At the SCAN+rVV10 level, Pb_Al in orthorhombic Zn2AlNO2 (space group No. 36) (1 in 6) (remark: doubtful: it includes the strain energy of another functional's geometry) shows a substitution energy of 6.90 eV. According to hybrid DFT (HSE06), neutral H_i in rhombohedral Sn2Ge3SiN8 (space group No. 160) (28-atom cell, from the pure elements) (remark: doubtful: it includes the strain energy of another functional's geometry) has a formation energy of 1.81 eV. At the hybrid DFT (HSE06) level, triclinic SnSbTe3 (space group No. 2) shows a density of states within about 0.4 eV of the Fermi level of 0.370 states/eV per atom. According to hybrid DFT (HSE06), Cd_La in monoclinic La2W3O12 (space group No. 15) (1 in 4) has a lattice constant a of 8.038 Å, a lattice constant b of 11.90 Å, a lattice constant c of 11.60 Å, a mean distance from the doped site to its 8 nearest neighbours of 2.567 Å and a change in volume per atom of -0.283 %.